Zr2Si (I4/mcm) | RPBE (remark: +1.36 eV and +1.13 eV on other faces) | ΔE(*H) − ΔE(*OH) (GGA-RPBE) 0.93 eV
tetragonal SrRh4Ge6 (I-42m) | RPBE (remark: −0.10 eV and +0.29 eV on other faces) | ΔE(*H) − ΔE(*OH) (GGA-RPBE) 0.40 eV